Calculated properties

HISS predicts that interstitial Au in AsGa (net magnetization 1 μB (q = 0), 0 μB (q = -1), metastable geometry for q = -1) (remark: one charge is never the lowest (negative U); such barriers missed their lab check, and real ones can be far lower) has a classical electron-capture energy barrier from the crossing of the configuration-coordinate curves, initial charge 0 of 0.00 eV and an electron capture barrier from Marcus theory (initial charge state 0) of 0.00 eV.

r²SCAN on r²SCAN+rVV10 geometries gives reacted SiCl4 (split into Cl3Si (on Cu) and Cl (on Cu)) on clean Cu(100) surface (adsorbed at an areal density of 0.99/nm²) (remark: other products may be lower) a Φ_(surface+adsorbate) of 4.92 eV.

rev-vdW-DF2 predicts that ClF3/θ-TaN(0001) with a full monolayer of NH on the next-layer N positions (coverage 1.12 per nm², reacted: split into F2Cl (unbound) and HF (with H from the surface, unbound), 1 Cl-F bond opened) (remark: not checked against measurements; an idealized termination) has a reactive chemisorption energy, gas-phase reference (negative = exothermic) of -4.11 eV.

RPBE on r²SCAN+rVV10 geometries gives a shorted capacitor of polar (Pca21) Hf0.5Zr0.5O2 (001) between Mo(110) electrodes (8 cation planes thick, ordered alloy, bcc Mo strained to fit the film, single domain, polarization counted from cubic fluorite, with In in place of all the outermost cations and 1/2 O removed for each outermost cation at its top interface, polarized toward the top interface) (remark: the same calculation in HSE06 missed its lab check; an interface reacted) an EC − EF at the interface that the polarisation points away from of 1.52 eV, an n-type SBH (polarization into the interface) of 2.10 eV, a depth of the valence-band maximum below the electrode Fermi level (P away from the interface) of 2.64 eV and a hole Schottky barrier height with polarization pointing toward the interface of 2.07 eV.

r²SCAN molecular dynamics predicts that the recoil ejection of SiCl from the surface of initially bare α-quartz SiO2(0001), closed by siloxane bridges, then modified (added HCl: 0.7 per nm²) (kick along the outward normal to the group SiCl as a whole, which has 3 Si-O bonds to the surface and whose Si lies 1.94 Å below the highest atom, 1.44 nm² cell at 0 K) (remark: not checked against measurements; it's so stretched that it may come apart) has an estimated kinetic energy of outward center-of-mass motion of escaped SiCl for a recoil of 36.61 eV of 12.74 eV and an estimated kinetic energy of outward center-of-mass motion of escaped SiCl for a recoil of 38.67 eV of 16.64 eV.

r²SCAN gives the complex formed by substitutional Li on the Ga site and substitutional Zn on the Ga site in GaN (total magnetic moment 2 μB for q = -1 and 1 μB for q = -2) (remark: the pair isn't bound at some charges; this method missed its lab check) a (1−/2−) CTL above the VBM of 0.62 eV and a (1−/2−) CTL below the CBM of 1.74 eV.

HSE06 gives copper interstitial close to the amorphous Al2O3/amorphous InGaZn4O7 interface (within amorphous Al2O3, 1.8 Å off interface 1, attached to 4 O in charge state q = +3, to 4 O in charge state q = +1) (remark: one site in one model) a spin-only total magnetic moment of the supercell, charge state +2 of 1 Bohr magnetons, a nearest-neighbour distance of the Cu atom (Cu–O), q = +2 of 1.854 Å, a partial charge of the copper atom from intrinsic atomic orbitals, charge state +2 of 1.26 e and a Hirshfeld spin population of the most spin-polarized atom, Cu, charge state +2 of 0.67 Bohr magnetons.

B3LYP-D4/C-PCM gives the intermediate in the aqueous cleavage of the Si-O bond of Si(OH)3-OPO(OH)2 (a cluster model of phosphosilicate glass) by F⁻ with NH4⁺ (3 further explicit waters, etchant at 1 mol/L, its parts already together, associative path; at this point: adduct) a Si–O distance to the leaving group of 1.787 Å, a Si-F bond length (entering group) of 1.720 Å and a ∠(new ligand–central atom–leaving group) of 179 °.

r²SCAN predicts that Mg substituting for Ti at the coincidence interface of C54 TiSi2(001) with Si-terminated 3C-SiC(111) (one solute in every 0.59 nm², 3:7 surface cells coincident, 10.7° twist, SiC lattice strained by 1.6% and 1%, axes ordered from a (shortest) to c (longest)) (remark: not checked against measurements; an idealized interface, with no sites tried inside the SiC; includes a transfer of charge that parted faces wouldn't have) has a free-surface segregation energy E_seg^FS (solute on the SiC fracture surface, referenced to a substitutional site in bulk TiSi2, negative if bound) of -2.21 eV.

rev-vdW-DF2 gives Lu-for-Mo substitution in a freestanding 2H-phase MoS2 monolayer (remark: a lower bound, as the guest's own compounds aren't counted; not checked against measurements) a formation energy of the neutral defect (Mo-rich, Lu from hcp Lu) of 0.97 eV and a formation energy of the neutral defect (S-rich, Lu from hcp Lu) of -1.70 eV.

one-shot HSE06 on r²SCAN+rVV10 orbitals and geometries predicts that an isolated slab with 8 metal-atom layers built from bulk ferroelectric Pca21 ZrO2 in the (011) orientation (P ∥ c, 1 × (O → NH) per face, 38 Å² cell) (remark: not checked against measurements; includes the effect of the field from its faces' net charge; the bare film is only metastable; it may have no barrier to the lower form; only metastable) has an energy per O-to-NH exchange on the clean film by reaction with NH3 and loss of H2O (products minus reactants) of 1.050 eV.

PBEsol gives randomly placed Zn atoms on W sites in W (Im-3m) (12.0 per 100 lattice sites) a mass per unit volume of 18.4 g/cm³ and a volume change relative to the perfect crystal with the same number of lattice sites (uncertainty at least 0.5 percentage points) of -1.3 %.

ωB97M-V/C-PCM//B3LYP-D4 gives Si–N bond scission by NH4⁺/HF2⁻ in water for the SiH(OH)2-NHSiH3 cluster model of silicon nitride (associative route in 1 M pre-associated etchant with 3 extra explicit solvent waters) (remark: this method missed its lab check; ωB97M-V's Si-N barriers are far below those from measured etch rates) a Δ‡G at 25 °C (greatest increase from the reactants or any preceding local minimum) of 57.3 kJ/mol and a log10 of the per-bond transition state theory rate in s⁻¹ at 25 °C with 1 M preformed etchant complex of 2.8.

r²SCAN on PBEsol geometries gives Ge on Mo's site at the ⟨100⟩ edge dislocation in Mo (Im-3m) (Burgers vector ⟨100⟩, line along ⟨011⟩, glide plane (011), one defect per 8.9 Å of line) (remark: this method missed its lab check in other metals) a defect–dislocation interaction energy, with attraction counted as positive of 1.62 eV.

optB88-vdW//rev-vdW-DF2 gives an adlayer of CuCp on Al/Cu-terminated θ-CuAl2(101) (lateral cell area: 1.41 nm²) (remark: not checked against measurements; at best metastable in rev-vdW-DF2; lies above a mixture of thinner and denser layers in rev-vdW-DF2) a mean formation energy per adsorbate at 2.1 per nm², against Cu(s), CH4(g) and H2(g) of 5.26 eV.

HSE06 on r²SCAN geometries predicts that an O atom (bonded to 4 In; 3.54 Å from the defect) at an O vacancy (charge +2; the missing O was bonded to 4 In; nearest metals In at 2.3 Å, In at 2.7 Å, In at 2.7 Å, In at 2.9 Å and In at 3.5 Å) in a-InZnO (In:Zn = 5:1) (remark: such values missed their lab check; a learned potential made the glass; includes a lasting rearrangement of the glass) has a ¹⁷O quadrupole coupling constant (C_Q) of -1.61 MHz.

HSE06 ΔSCF on r²SCAN+rVV10 geometries predicts that a Mo atom (in Cl3Mo; bonded to 3 Cl, and to 3 Si of the surface) of reacted MoCl5 (split into Cl3Mo (on Si) and 2 × Cl (on Si)) on adsorbate-free Si(100) with buckled Si-Si dimers in a p(2×2) arrangement (adsorbed at an areal density of 0.85/nm²) (remark: its lab check passed, but had no case like this; its calibration, in a metal, may not carry over; other products may be lower; about the mean of a spin-split line; less sure for a transition metal in a compound) has a Mo 3d5/2 core-level binding energy (CLBE, from the surface's pre-adsorption vacuum level, aligned to one measured peak) of 233.57 eV.

HSE06 predicts that the complex formed by substitutional W on the Hf site and the O self-interstitial in baddeleyite-type HfO2 (charge -1, spin 1/2, about C1 symmetry, nucleus: O with 1 W at 1.99 Å and 2 Hf at 2.07 to 2.14 Å, 1.99 Å from the atom with the most spin) has a ¹⁷O isotropic hyperfine coupling constant of 0.59 MHz, a ¹⁷O dipolar hyperfine coupling T (A∥ = a_iso + 2T) of -7.13 MHz, a ¹⁷O quadrupolar coupling constant CQ of -3.46 MHz, a η of 0.56, a spin density integrated over the atom's Voronoi cell of 0.047 electrons and a spin-up minus spin-down p occupation in the atom's PAW sphere of 0.020 electrons.

harmonic transition-state theory on optB88-vdW//rev-vdW-DF2 predicts that the reaction Ir(C2H4)2(acac)* → Ir(C2H4)(acac)* + C2H4* on Ir(111) precovered with 7.4 O per nm² (1.61 nm² cell, acac: acetylacetonate) (remark: the same calculation in rev-vdW-DF2 missed its lab check on clean surfaces' barriers; may be too fast, as any rise to the separated fragments isn't counted) has a log10(kf/s⁻¹) at 200 °C of 5.2, a log10(kf/s⁻¹) at 300 °C of 7.0 and a log10(kf/s⁻¹) at 400 °C of 8.3.

RPBE predicts that a Ga dangling bond (backed by three N) near the interface of SiO2 on the polar faces of GaN (0.7 Å into the GaN from interface 1, the Ga face, (0001), of GaN against SiO2, total charge 0, reaction: among the atoms of Ga-H + HCl, a step that breaks Ga-H and O-H and forms Ga-Cl and H-H) (remark: one path at one site in one model; not checked against measurements) has a relative energy of the initial configuration (zero: neutral passivated defect alone + gaseous HCl) of 0.42 eV and a product-state energy referenced to the isolated neutral passivated defect and gaseous HCl of 0.34 eV.

r²SCAN gives monoclinic (P21/c) Hf0.5Zr0.5O2 with Y on 6.25% of the cation sites and P on 6.25% of the cation sites (stress-free, one quasi-random Hf14Zr14Y2P2O64 cell) (remark: not checked against measurements) a shortest lattice parameter of the pseudocubic cell of 5.177 Å, a middle pseudocubic lattice parameter of 5.187 Å and a largest pseudocubic lattice parameter of 5.386 Å.

LAK on r²SCAN geometries predicts that an O atom (bonded to 1 In and 2 Ga; 3.81 Å from the defect) at an O vacancy (charge +2; the missing O was bonded to 1 In and 2 Ga; nearest metals Ga at 2.0 Å, Ga at 2.1 Å, In at 2.2 Å, Ga at 3.3 Å and Ga at 3.5 Å) in a-InGaO (In:Ga = 1:2) (remark: such values missed their lab check; a learned potential made the glass) has a ¹⁷O quadrupole coupling constant (C_Q) of 4.55 MHz.

DD-RSH-CAM predicts that substitutional Fe on the Y site in YAG (Al5O12Y3) (remark: the carriers may be the host's own; a charge may not be stable; a further charge may be stable; this method missed its lab check) has a highest stable charge state of 3 e.

r²SCAN gives one oxygen atom introduced into the amorphous Ru50Ti50 structure (averaged over supercells, most stable site in each) (remark: a learned potential made the glass) a minimum O–host separation of 1.95 Å and a coordination of O of 4.3.